We ran r2SCAN+U, at the ground state's structure on K3GdI3Cl3 (R3, no. 146) and found that its estimated depth of Ce³⁺'s 5d level below the conduction band is 0.87 eV.

When LuAM (P21/c, no. 14) is calculated with r2SCAN+U, at the ground state's structure, the estimated depth of Ce³⁺'s 5d level below the conduction band is 0.15 eV.

We ran PBEsol, at the ground state's structure on norsethite barium magnesium carbonate (R-3c, no. 167) and found that its estimated depth of Ce³⁺'s 5d level below the conduction band is 1.63 eV.

When CsGdSiS4 (P212121, no. 19) is calculated with PBEsol, at the ground state's structure, the estimated depth of Ce³⁺'s 5d level below the conduction band is 0.61 eV.

We ran r2SCAN+U, at the ground state's structure on CaGa2B2O7 (Cmcm) and found that its estimated depth of Ce³⁺'s 5d level below the conduction band is 0.09 eV.

When La2MgHfO6 (R-3, no. 148) is calculated with r2SCAN+U, at the ground state's structure, the estimated depth of Ce³⁺'s 5d level below the conduction band is 0.74 eV.

When CaFe2O4-type strontium yttrium oxide is calculated with PBEsol, at the ground state's structure, the estimated depth of Ce³⁺'s 5d level below the conduction band is 0.34 eV.

When NaBa4Al2B8O18Br3 (P42nm, no. 102) is calculated with r2SCAN+U, at the ground state's structure, the estimated depth of Ce³⁺'s 5d level below the conduction band is 1.63 eV.